{"formula": "CdMoTeO6", "sg": "#113", "case": "Tm_Cd center, in the growth that favours it most", "xc": "r2SCAN+rVV10 with HSE06 band edges", "remark": "further charges may be stable", "formation energy with Fermi level at valence band top (charge +1) [eV]": -2.57}
{"formula": "ordered Sn0.5Ge0.5O2", "sg": "#109", "case": "F_O center, site 8b at 0 0.19 0.73", "xc": "HSE06 hybrid DFT", "transition level above valence band (+1/0) [eV]": 3.04, "transition level below conduction band (+1/0) [eV]": 0.01}
{"formula": "KLuS2(10-11) surface", "sg": "#166", "case": "top layer half a layer of K, then S, from the bulk band edges", "xc": "r2SCAN meta-GGA", "electron affinity [eV]": 1.9}
{"formula": "ordered In0.5Al0.5N", "sg": "#33", "case": "Vac_In^{0} center, In-rich", "xc": "r2SCAN meta-GGA", "unrelaxed formation energy [eV]": 6.77, "change of net moment [μB]": 3}
{"formula": "KHfS2F", "sg": "#11", "case": "Vac_S center, site 2e at 0.66 0.25 0.37, in the growth that favours it most", "xc": "r2SCAN with HSE06 band edges", "remark": "further charges may be stable", "formation energy with Fermi level at valence band top (charge +2) [eV]": -2.65}
{"formula": "C8HN4O2Rb(100) surface", "sg": "#14", "case": "top layer OH, then RbCN2", "xc": "r2SCAN+rVV10", "surface energy [J/m²]": 0.2}
{"formula": "ZnBeTe2", "sg": "Pmn21", "case": "F on Te's site, site 2a at 0 0.39 0.27", "xc": "HSE06 hybrid DFT", "transition level above valence band (+1/-1) [eV]": 1.36, "transition level below conduction band (+1/-1) [eV]": 1.26}
{"formula": "AlSb", "sg": "#216", "case": "Vac_Al^{0} center, Al-rich", "xc": "r2SCAN+rVV10", "formation energy [eV]": 3.2}